When Ag2Co2Si3Ge [Pm] is calculated with DFT (PBEsol) (remark: doubtful: the cell and its end members may not have kept one structure), the mixing enthalpy with respect to Pmc21 CoAgSi2 and Pmc21 CoAgGe2 is -3.192 meV atom⁻¹.